Calculations on MnNi2In3 (P4/mmm) (at 1.5 GPa) with PBEsol yield an average DOS within approximately ±0.4 eV of the Fermi level of 0.541 states/eV per atom and a largest on-site spin moment of 3.148 Bohr magnetons.